Formula	Space group	System	Method	Remark	Result
ZrHf2S2Se4	-	freestanding sheet, in-plane uniaxial ε = +0.75%, ⊥ shortest lattice translation	r²SCAN+rVV10	-	hole mass (harmonic mean over directions) 0.230 m_e
AlGa2InO6	#146	-	AM05	doubtful	hole mass (harmonic mean over directions) 1.647 m_e
AlSc5N6	#157	-	DFT (PBE)	-	hole mass (harmonic mean over directions) 0.385 m_e
TiSiC2	Cm	+1.2% biaxial strain in the (001) plane	DFT (PBE)	-	hole mass (harmonic mean over directions) 0.909 m_e; energy relative to the unstrained cell 3.513 meV/atom; mean in-plane stress, positive in tension 3.921 GPa
Bi4Mg4SrBa	#164	+2.4% axial strain in the [1-100] direction	GLLB-SC	-	hole mass (harmonic mean over directions) 0.151 m_e
ZnCdS2	#156	ε_biax = +3% in the (11-20) plane	PBEsol+D3	-	hole mass (harmonic mean over directions) 0.406 m_e
BaSrTi2O6	P4/mmm	-	DFT (PBEsol)	doubtful	hole mass (harmonic mean over directions) 1.112 m_e
GeSi3O8	#12	ε_biax = +0.5% in the (100) plane	revPBE+D3(BJ)	-	hole mass (harmonic mean over directions) 1.253 m_e
MoW3S8	#44	ε_biax = -3% in the (010) plane	PBE+D3(BJ)	-	hole mass (harmonic mean over directions) 0.809 m_e; energy relative to the unstrained cell 30.75 meV/atom; mean in-plane stress, positive in tension -9.957 GPa
hexagonal germanium(IV) oxide	-	-	DFT (PBEsol)	doubtful	hole mass (harmonic mean over directions) 5.210 m_e
Al2GaN3	#156	-3% (0001) biaxial strain, out-of-plane dimension fixed	GLLB-SC	-	hole mass (harmonic mean over directions) 0.707 m_e
CdPb2I6	#156	-	PBE+D3(BJ)	-	hole mass (harmonic mean over directions) 0.827 m_e
MoW3Se8	#187	ε_biax = -2% in the (0001) plane	PBE+D3(BJ)	doubtful	hole mass (harmonic mean over directions) 1.037 m_e
ZnSnS2	-	freestanding sheet, in the SnZnSe2 lattice	GLLB-SC	-	hole mass (harmonic mean over directions) 1.407 m_e
BeZn3S4	P3m1	-	DFT (PBEsol)	-	hole mass (harmonic mean over directions) 0.489 m_e
Al3GaAs3Sb	#160	-	DFT (r2SCAN)	-	hole mass (harmonic mean over directions) 0.250 m_e; shear modulus (Hill average) 41.16 GPa; Young's modulus (Hill average) 102.8 GPa; elastic constant C11 129.8 GPa; elastic constant C12 39.70 GPa
GeSnO4	#5	-	optB88-vdW	-	hole mass (harmonic mean over directions) 4.481 m_e
NbTaAl2O8	#30	-	DFT-LDA	-	hole mass (harmonic mean over directions) 1.415 m_e
WSeS (tungsten sulfide selenide)	-	freestanding sheet, uniaxial strain of +2.25% parallel to the shortest primitive vector	DFT (PBE)	-	hole mass (harmonic mean over directions) 0.428 m_e; energy relative to the unstrained cell 5.650 meV/atom; uniaxial stress, positive in tension 2.649 N/m
Ti2SrPbO6	#225	-	DFT (PBEsol)	doubtful	hole mass (harmonic mean over directions) 1.349 m_e
Al3P2As	I-4m2	-	PBE+D4	-	hole mass (harmonic mean over directions) 0.315 m_e; shear modulus (Hill average) 46.12 GPa; Young's modulus (Hill average) 116.7 GPa; elastic constant C11 154.1 GPa; elastic constant C12 32.75 GPa
β-trisilicon tetranitride	#176	+1.5% [11-20]/[1-100] shear strain	GFN1-xTB (tight binding)	-	hole mass (harmonic mean over directions) 1.701 m_e; energy relative to the unstrained cell 0.643 meV/atom; shear stress 1.212 GPa
Zn3Mg2O5	#119	+1.5% axial strain in the [001] direction	DFT (PBEsol)	doubtful: the differences between the cells may be largely numerical noise or rounding	hole mass (harmonic mean over directions) 0.867 m_e
SrCdNF	#160	-	DFT (PBEsol)	doubtful	hole mass (harmonic mean over directions) 0.685 m_e
MgSnTa2O8	Amm2	+1% biaxial strain in the (010) plane	DFT (PBE)	-	hole mass (harmonic mean over directions) 1.522 m_e; energy relative to the unstrained cell 1.191 meV/atom; mean in-plane stress, positive in tension 1.496 GPa
α-PbO	P4/nmm	-	PBE+D3(BJ)	-	hole mass (harmonic mean over directions) 2.833 m_e
AlGa2N3	#156	-	PW91	-	hole mass (harmonic mean over directions) 0.463 m_e
AlSc2N3	#71	in the Sc2GaN3 lattice	RPBE	-	hole mass (harmonic mean over directions) 0.413 m_e
BaAl2ZrO6	P4/mmm	-	DFT (PBEsol)	-	hole mass (harmonic mean over directions) 1.832 m_e
CdF2 (cadmium difluoride)	-	freestanding sheet, biaxially strained in plane by +1%	DFT-LDA	-	hole mass (harmonic mean over directions) 1.564 m_e; energy relative to the unstrained cell 0.711 meV/atom; mean in-plane stress, positive in tension 0.640 N/m
MgPbS2	#160	-	rev-vdW-DF2	-	hole mass (harmonic mean over directions) 0.753 m_e
Tl6SeO6	#148	in the Tl6TeO6 lattice	DFT (PBE)	-	hole mass (harmonic mean over directions) 0.948 m_e